Computed values

ligand-exchange intermediate for RuOF4(g) + Al(CH3)2Cl(g) → RuOClF3(g) + Al(CH3)2F(g), singlet, with both the old and the new bonds by ωB97M-V//ωB97X-D3(BJ) (remark: not checked against measurements) => H(298 K) − ΣH(free reactants, 298 K) -118.8 kJ mol⁻¹
the reactant complex of the gas-phase abstraction Zn(C2H5)2 + CH3 → Zn(C2H4)(C2H5) + CH4, doublet by PW6B95-D3(BJ)//ωB97X-D3(BJ) (remark: not checked against measurements) => H(298 K) − ΣH(free reactants, 298 K) -14.7 kJ mol⁻¹